{"compound": "titanium trialuminide (Al3Ti)", "space_group": "I4/mmm", "system": "off-center H_Al, the 4d Al site, D022 structure", "method": "PBEsol + defect scattering theory", "remark": "not checked against measurements", "residual resistivity in the dilute limit (averaged over directions) [μΩ cm per at.%]": 16.5}
{"compound": "silver (Ag)", "space_group": "Fm-3m", "system": "rhenium substitutional", "method": "RPBE + defect scattering theory", "remark": "it's magnetic in only some functionals", "residual resistivity in the dilute limit [μΩ cm per at.%]": 11.3}